First-principles data

W atom inserted into amorphous HfO₂, defect charge 0, energetically preferred site of each cell, arithmetic mean over cells by DD-PBE0 on r2SCAN geometries (remark: not checked against measurements; a learned potential made the glass; the glass settled further in some cells) -> solution energy (against a free W atom) -3.14 eV
4H-CSi, V_Si–C_Si pair, first defect on the hexagonal (h) and second on the cubic (k) Si site, net magnetic moment 2 μB when the charge is -2 and 1 μB when it is -3 by HISS (remark: the spin is unsure; such values missed their lab check) -> relaxation energy (charge -2, from the geometry of charge -3) 0.43 eV, Huang Rhys factor (charge -2, from the geometry of charge -3) 5.6, effective phonon energy (charge -2, along the -2/-3 configuration coordinate) 70 meV, relaxation energy (charge -3, from the geometry of charge -2) 0.44 eV, Huang Rhys factor (charge -3, from the geometry of charge -2) 5.6, effective phonon energy (charge -3, along the -2/-3 configuration coordinate) 74 meV
bixbyite In₂O₃, Ga_In–F_O pair, energetically preferred configuration in each charge state by r²SCAN (remark: not checked against measurements) -> relaxation volume (charge +1, Fermi level at the valence band top) -6.2 Å³, relaxation volume (charge +1, Fermi level at the conduction band bottom) -0.8 Å³, slope of the formation energy with tensile biaxial strain in the (001) plane (charge +1, Fermi level at the valence band top, minimum over orientations) 55 meV/%, slope of the formation energy with tensile biaxial strain in the (001) plane (charge +1, Fermi level at the valence band top, maximum over orientations) 73 meV/%, slope of the formation energy with tensile strain under uniaxial stress along [110] (charge +1, Fermi level at the valence band top, minimum over orientations) 14 meV/%, slope of the formation energy with tensile strain under uniaxial stress along [110] (charge +1, Fermi level at the valence band top, maximum over orientations) 32 meV/%
V solute at the (101̄2)[12̄10] symmetrical tilt grain boundary in hcp Ru, 0.69 nm² per solute atom by GGA-PBEsol (remark: the same calculation in r2SCAN missed its lab check) -> segregation energy from a substitutional site in bulk Ru (negative if bound) (most stable site) -0.41 eV
cubic AsGa, Hᵢ–As_Ga pair, charge 0, spin 1/2, about C3v symmetry, nucleus: As with 3 Ga at 2.43 Å, 4.06 Å from the atom with the most spin by DD-PBE0 on HSE06 geometries (remark: this charge is never the stable one; the isotropic part lacks core polarization) -> isotropic ⁷⁵As hyperfine coupling a 96.3 MHz, axial ⁷⁵As hyperfine coupling b (A∥ = a + 2b) 20.9 MHz
pristine (110) surface of rutile SnO₂, ordered monolayer of the carboxylic acid C9H18O2 (R-COOH → RCOO* + H*, R = octyl, H* on a surface anion), surface density 4.66 molecules per nm², 2 in each cell by BEEF-vdW on rev-vdW-DF2 geometries (remark: this kind of calculation missed its lab check; sensitive to the slab's thickness; such changes were mostly too negative; not every molecule is bonded to the surface; protons moved, so the layer isn't quite the equation's product) -> change in work function on coating (the step in the vacuum level, with no band bending) -2.11 eV
diamond-cubic Ge in Fd-3m, vacancy of Ge next to interstitial F, at the measured lattice, charge 0, spin 1/2, about Cs symmetry, nucleus: Ge with 4 Ge at 2.44 to 2.47 Å, 6.08 Å from the atom with the most spin, mean of 2 alike by DD-PBE0 on HSE06 geometries (remark: sensitive to the k-mesh) -> net spin on the atom (in its Voronoi cell) 0.016 electrons
amorphous In-Ga-O with In:Ga = 1:1, Ga atom (bonded to 4 O; to 5 O without the defect; 2.95 Å from the defect) at an O vacancy holding one H (charge -1; as H on metal; the missing O was bonded to 1 In and 2 Ga; nearest metals Ga at 1.7 Å, In at 2.0 Å, Ga at 3.0 Å, Ga at 3.5 Å and Ga at 3.5 Å) by HSE06 on r2SCAN geometries (remark: such values missed their lab check; a learned potential made the glass; it may ionize in a larger cell; metals trap two of the electrons, and in HSE06 such forms are almost never as stable as charge +1; includes a lasting rearrangement of the glass) -> quadrupole coupling C_Q of ⁷¹Ga -10.5 MHz